First-principles data

| crystal | case | theory | remark | lower bound of log10 of the TaN(100)-to-SiO$_{2}$ uptake-rate ratio at 150 °C | upper-bound log10 uptake-rate ratio TaN(100)/SiO$_{2}$ at 150 °C |
|---|---|---|---|---|---|
| bare cubic TaN(100), distorted versus amorphous SiO2 with 4.1 OH per nm² | initial uptake of dichlorobis(cyclopentadienyl)hafnium with no inhibitor, precursor pressure of 10 Pa | transition-state theory on optB88-vdW//r2SCAN+rVV10 (no better than guessing on published processes) | r2SCAN+rVV10 missed its lab check on sticking probabilities; first steps on ideal surfaces, not a film's selectivity; one patch of a glass that a learned potential made; the limits are for a further step that takes 1 s or no time; the reference surface relaxed to a lower form; the slab has a lower form; this approach missed its lab check on selectivity; uptake on SiO2 may be too low; uptake on TaN(100) may be too high | 0.0 | 1.1 |